[ωB97M-V//ωB97X-D3(BJ)] metathesis reaction Ti(CH3)Br3 + Al(CH3)3 → Ti(CH3)2Br2 + Al(CH3)2Br in the gas phase (remark: not checked against measurements; a lower saddle may exist): TS enthalpy at 298 K relative to separated reactants (singlet pathway, step 1 of 2) = -12.3 kJ/mol
[r2SCAN meta-GGA] amorphous InGaZnO4 cooled from the melt at 3 K/ps, O atom (bonded to 1 In, 1 Ga and 1 Zn; 2.58 Å from the defect) at interstitial H (charge -1; as H on metal; nearest metals Ga at 1.8 Å, In at 1.9 Å, Ga at 2.6 Å, In at 2.8 Å and Zn at 3.5 Å) (remark: such values missed their lab check; a learned potential made the glass; usually not the lowest form at this charge; includes a lasting rearrangement of the glass): oxygen-17 quadrupolar coupling C_Q = 4.67 MHz, asymmetry parameter of the nuclear quadrupole interaction = 0.72
[harmonic transition-state theory on optB88-vdW//rev-vdW-DF2] decomposition of surface-bound MoO2Br2 to surface-bound MoOBr2 and O on Mo(321) with 5.4 coadsorbed Al atoms per nm², periodic surface cell of 1.11 square nanometres (remark: the same calculation in rev-vdW-DF2 missed its lab check on clean surfaces' barriers; it may split as it lands; may be too fast, as any rise to the separated fragments isn't counted): log10 of the forward rate constant in s⁻¹ at 200 °C = 9.5, log10 of the forward rate constant in s⁻¹ at 300 °C = 10.1, log10 of the forward rate constant in s⁻¹ at 400 °C = 10.5
[r2SCAN+rVV10] amorphous ZrO2 network, reaction Zr-O + CH3OH → Zr-OCH3 + H-O of one molecule with one Zr-O bond, for one 2.02 Å Zr–O bond chosen for its low-energy transition state, attacked Zr coordinated by 6 O, leaving O by 3 Zr, Zr–O–Zr angles 130° and 132° to that bond (remark: this method missed its lab check on reaction energies; a learned potential made the glass; other bonds change too; the search is unsure in glasses with a metal; the attacked bond doesn't fully break): energy of reaction from the separated gas molecule and glass, negative when energetically favored = 0.24 eV
[HISS] vacant O site in amorphous In–Al oxide (In:Al = 2:1), mean value over the sites (remark: a learned potential made the glass; not checked against measurements): lowest single-step vacancy migration energy, charge state +2 = 0.63 eV
[r2SCAN-D4//ωB97X-D3(BJ)] encounter complex in the gas-phase protolytic reaction of BBr3 with PH3 yielding BBr2PH2 and HBr, multiplicity: singlet (remark: not checked against measurements): ΔH(298 K) relative to separated reactants = -47.2 kJ/mol
[rev-vdW-DF2] parallel bilayer of MgBr2 on GaSe in AbbA AbC stacking, site letters run upward, cations lowercase and anions uppercase, layers constrained to equal in-plane lattice constants (remark: not checked against measurements; sensitive to the choice of valence shells): E − E(AbbA BcA) = 55.56 meV per unit cell, d_int (distance between the layers' facing atomic planes) = 3.861 Å
[r2SCAN meta-GGA] C in Fd-3m, Sn on C's site next to a vacancy of C, net spin 1 μB at charge -1 and 0 μB at charge -2 (remark: this method missed its lab check): ε(-1/-2) − Ev = 2.71 eV, Ec − ε(-1/-2) = 1.64 eV